Computed values

Within vdW-DF2, a neutral Ta-on-In antisite in Mn2InTaO6 in R3 (40-atom cell, from the pure elements) (remark: doubtful: it includes the strain energy of another functional's geometry) is found to have a defect formation energy of -1.97 eV.

Within r²SCAN+rVV10, a neutral In vacancy (site 8 of 8) in In8P3As4Sb in R3m (48-atom cell, from the pure elements) (remark: doubtful: it includes the strain energy of another functional's geometry) is found to have a defect formation energy of 4.47 eV.

Within rVV10, the neutral point defect Vac_Te (next to 4 Cd) in ordered Cd0.8Hg0.2Se0.2Te0.8 in No. 8 (30-atom cell, from the pure elements) (remark: doubtful: it includes the strain energy of another functional's geometry) is found to have a defect formation energy of 1.87 eV.

Within PBEsol, a neutral Se vacancy in Hg3S2Se in Cm (36-atom cell, from the pure elements) is found to have a defect formation energy of 1.63 eV.

The neutral point defect Ga_Al (8-fold site) in Al2GaAu3 in No. 11 (24-atom cell, from the pure elements) was studied in r²SCAN, where its defect formation energy equals 0.41 eV.

Within MS1, the neutral point defect P_Sb (site 6 of 6) in ordered In0.5Ga0.5P0.25Sb0.75 in No. 8 (48-atom cell, from the pure elements) (remark: doubtful: it includes the strain energy of another functional's geometry) is found to have a defect formation energy of -0.02 eV.

Within r²SCAN+SOC, a neutral Sn vacancy (site 2 of 2) in Pb5Sn3Te8 in Cmmm (32-atom cell, from the pure elements) (remark: doubtful: it includes the strain energy of another functional's geometry) is found to have a defect formation energy of 1.20 eV.

The neutral point defect In_Rh in InNiRh2B in No. 123 (30-atom cell, from the pure elements) was studied in PBEsol, where its defect formation energy equals 2.98 eV.

The neutral point defect Au_Ag (11-fold site) in Ag7Au4 in No. 187 (33-atom cell, Au-rich) was studied in HSE06 (remark: doubtful: it includes the strain energy of another functional's geometry), where its defect formation energy equals 0.02 eV.

The neutral point defect Vac_Te (site 5 of 6) in TaTe3 in No. 11 (32-atom cell, Ta-rich) was studied in rVV10 (remark: doubtful), where its defect formation energy equals 1.85 eV.

A neutral Cu-on-Pd antisite in PdCuAl2 in P4/mmm (32-atom cell, from the pure elements) was studied in r²SCAN, where its defect formation energy equals 1.48 eV.

Within HSE06, the neutral point defect Vac_Si (site 4 of 5) in Ge4Si5C3 in No. 156 (48-atom cell, from the pure elements) (remark: doubtful: it includes the strain energy of another functional's geometry) is found to have a defect formation energy of -0.63 eV.